First-principles data

compound  symmetry  theory  shear modulus [GPa]  Young's modulus [GPa]  Poisson ratio  density [g/cm³]  hydrostatic bulk modulus [GPa]  universal anisotropy index  observed
Sr₃Pd₂Bi₃  Cmcm  r²SCAN+rVV10  28.2  71.7  0.27  8.03  52.3  0.05  -
UAl₃C₃  P6₃/mmc  r²SCAN  132  314  0.19  6.73  170  0.02  -
Ti₂TaNb  Cmcm  r²SCAN  34.2  95.1  0.39  8.66  145  0.99  -
NaBa₂TcH₆  Fm-3m  r²SCAN  31.5  78.8  0.25  4.90  52.8  0.08  -
Y₂InS  R-3m  r²SCAN+rVV10  39.7  101  0.28  5.44  74.8  2.5  -
Sc₃CoGa₃Ge₂  P-62m  r²SCAN  77.0  186  0.21  6.08  107  0.16  -
zirconium dialuminide (ZrAl₂)  P6₃/mmc  r²SCAN  99.0  234  0.18  4.57  122  0.03  ZrAl2 (C14, MgZn2 type Laves phase, P63/mmc): density 4.56 g/cm³ (calculated from X-ray cell)
Ba₄RuCuZn₂  P-6m2  r²SCAN+rVV10  5.7  15.6  0.37  4.87  17.6  3.8  -
barium monosilicide (BaSi)  Cmcm  r²SCAN  21.2  52.9  0.25  4.34  34.6  1.6  density 4.433 g/cm³ (X-ray)
CsTiP₂O₇  P2₁/c  r²SCAN+U  37.9  93.4  0.23  3.63  57.7  0.60  -
CaPO₃  P2₁/c  r²SCAN  20.8  51.9  0.25  2.57  29.7  2.9  -
Ba2SrMg  P4/mmm  r²SCAN  8.2  20.0  0.23  3.05  12.2  0.60  -
Hf4ZnP  I422  r²SCAN  82.3  206  0.25  12.1  138  0.20  -
RbHgF₅  C2/m  r²SCAN  8.8  23.1  0.32  4.98  20.5  0.18  -
HfTa₅Mo₄  P4/mmm  r²SCAN  63.8  174  0.36  14.1  207  0.56  -
La2RhSi  P21/m  r²SCAN  19.7  53.9  0.37  6.74  67.5  0.79  -
Sr₆Ge₂N  P2₁/c  r²SCAN  18.5  44.9  0.21  3.91  25.3  0.55  -
TbAu₂Al₂  P4/nmm  r²SCAN  39.9  107  0.34  10.3  114  0.18  -
La₅Au₄Zn  P4/mmm  r²SCAN  21.5  58.1  0.35  9.61  65.6  0.02  -
ternary skutterudite Rh2Ge3S3  R-3  r²SCAN  76.5  190  0.24  6.00  122  0.02  RhGe1.5S1.5 (alloy, skutterudite-type, ordered anions, R-3): density 6.09 g/cm³ (298 K, X-ray density)
CuCdCl₄·4H₂O  P-1  r²SCAN+rVV10  12.0  31.5  0.32  2.93  27.2  0.64  -
ScMnCu4In2  P4/mmm  r²SCAN  47.9  125  0.31  7.83  108  2.4  -
Tm₂(C₂O₄)₃·6H₂O  P-1  r²SCAN+rVV10  17.4  45.6  0.31  3.32  33.2  3.1  -
Rh2RuO6  P42/mnm  r²SCAN  107  283  0.32  7.16  261  2.5  -
BaCaZnSb₂  Cmc2₁  r²SCAN+rVV10  26.2  64.9  0.24  5.19  40.1  0.56  -
Mg2Ti3O8  C2/m  r²SCAN  45.3  124  0.37  3.77  153  9.1  -
MoRh₄Pt₄  I4/mmm  r²SCAN  137  353  0.29  16.4  284  0.28  -
C₁₂H₃₂O₂₂Yb₂  P-1  r²SCAN+rVV10  10.8  28.3  0.31  2.53  23.3  2.1  -
inverse perovskite Tb₃InN  -  r²SCAN  69.3  167  0.20  8.95  93.4  0.02  -
Sn₅Se₄S  I4/mmm  r²SCAN+rVV10  32.2  81.0  0.26  5.95  56.3  2.3  -
CuGaAl4  I41/amd  r²SCAN  41.8  108  0.29  3.92  87.3  0.39  -
AgMg₂WO₆  P1  r²SCAN  54.5  144  0.32  6.37  128  0.73  -